DFT results

pyrite FeS2 (Pa-3) by DFT-r2SCAN -> ρ 5.05 g cm⁻³, decomposition energy (negative if stable) 11 meV per atom, cohesive energy per atom 4.03 eV per atom; vs lab value: density 5 g/cm³ (pyrite, specific gravity), cohesive energy 1152.1 kJ/mol (298 K)
PtNiO₃ (R-3), temperature: 300, grain: 50 by Boltzmann equation in PET-OMat, on a structure that the potential relaxed and DFT didn't -> off-diagonal fraction κOD/κL at 300 K (phonon Boltzmann transport, MLFF) 0.88 %, MLIP-BTE ratio of four-phonon to total scattering for heat-conducting modes at T = 300 K 5.7 %, κ-weighted median phonon MFP (MLIP, BTE, 300 K) 98.6 nm, lattice thermal conductivity along the a axis at 300 K from the Boltzmann transport equation with a machine learning interatomic potential 23.79 W/mK, bb component of the lattice thermal conductivity tensor at 300 K (BTE with MLIP force constants) 23.79 W/mK, c-axis lattice thermal conductivity at 300 K from the Boltzmann transport equation with a machine-learned potential 14.07 W/mK
InLi₃P₂ (I-42d) by ensemble Monte Carlo (on r2SCAN's valleys corrected by HSE06) -> drop in electron drift velocity from its peak to its value at twice the peak field 25 %, peak drift velocity vp of electrons 1.24 10⁷ cm/s, field strength at which the electron drift velocity rises to 90% of its maximum 93 kV/cm, Monte Carlo electron mobility along the field 260 cm²/Vs, electron peak-velocity field 140 kV/cm, average electron energy at 100 kV/cm 0.107 eV
1T-GeS₂ (P-3m1), carriers: electrons by PBEsol, with the gap widened to HSE06's -> ε∞ (scissor-corrected to the HSE06 gap) 8.3, static dielectric constant with the band gap corrected to the HSE06 value 16.2
LiYTi2O6 (Pmc21) by DFT-r2SCAN -> K0 152 GPa
CuPr₄BaK₃SeS₈ (Pmm2) by an independent-particle absorption spectrum (r2SCAN+rVV10, shifted to HSE06's gap) (remark: 4f levels left out) -> calculated offset of the absorption edge above Eg 0.92 eV, optical birefringence at 589 nm 0.196, refractive index at 589 nm 2.32
Ga₅P₃Se₃ (Pmc2₁), (110) surface plane by r2SCAN+rVV10 -> surface energy γ 0.68 J m⁻²
NaCaMgAlS4 (Pc) by DFT-r2SCAN -> formation energy -1.69 eV per atom
RbB₂AsO₆ (R-3), (0001) surface plane by DFT-r2SCAN (remark: may be polar) -> surface energy γ 1.21 J m⁻²
Y3RuO6 (R-3) by DFT-r2SCAN -> κ-weighted median phonon MFP (r2SCAN, BTE, 300 K) 71.8 nm, four-phonon contribution to the total scattering rate of heat-carrying phonons at 300 K (BTE, r2SCAN) 3.2 %
Zr₃SeS₅ (Pnma), (001) surface plane by r2SCAN+rVV10 -> ionization potential 6.50 eV
Al₃Ir₂ (Immm) by DFT-r2SCAN -> G-modulus 108 GPa, E-modulus 278 GPa
Re₄MoB₃ (Cmcm) by DFT-r2SCAN -> TDDFT reflectance at 58.4 nm 41.3 %, TDDFT reflectance at 30.4 nm 0.57 %, inverse absorption coefficient α⁻¹ at 58.4 nm from time-dependent density functional theory 4.6 nm, inverse absorption coefficient α⁻¹ at 30.4 nm from time-dependent density functional theory 23.3 nm
SbOCl₂ (Cm) by HSE06+D3 -> mean atomic volume 22.3 Å³/atom
CdCs₂GeSe₄ (Pca2₁) by r2SCAN+rVV10 -> K0 23 GPa
GaBeNS (R3m) by DFT-r2SCAN -> G-modulus 88 GPa, E-modulus 219 GPa
BeSi₆C₆ (C2/m), spin-paired calculation by DFT-HSE06 -> mean atomic volume 10.7 Å³/atom
Nb₃TiO₆ (R-3) by r2SCAN, at 300 K with vibrations -> mean atomic volume at T = 300 K (r²SCAN, lattice vibrations included) 13.17 Å³/atom
Mg3BiSb5 (I212121), temperature: 900, bands: hse06, carriers: electrons, doping: 19 by AMSET without the carriers' screening of phonons (r2SCAN's bands fitted to HSE06's, with spin-orbit coupling) -> thermoelectric power from AMSET for 10¹⁹ electrons/cm³ at 900 K -443 uV/K, AMSET power factor at 900 K and optimal electron doping 47.4 μW/(cm K²), AMSET power factor at 900 K and optimal electron doping along the most favourable axis 59.3 μW/(cm K²), n-type power factor anisotropy at 900 K (AMSET, best-axis peak over worst-axis value at the same doping) 2.3, maximum figure of merit zT under electron doping at 900 K using an assumed lattice thermal conductivity 2.18
TlBiTeSe (R3m), temperature: 300 by r2SCAN+rVV10 -> r2SCAN BTE lattice thermal conductivity along c at 300 K 0.83 W/mK
ZnMg₂As₂ (Fdd2), carriers: both by HSE06 with spin-orbit coupling where it matters, averaged at 300 K, over all directions -> HSE06 mean hole effective mass mh* 0.42 mₑ
Rb₄Sr₃BiC₄O₁₂SF₃ (Pmm2) by DFT-HSE06 -> calculated E_gap 2.43 eV
VLiO₃ (Pbcn) by DFT-r2SCAN -> formation energy -2.52 eV per atom
NaPbLaSnP₄S₁₂ (P1) by DFT-r2SCAN -> K0 29 GPa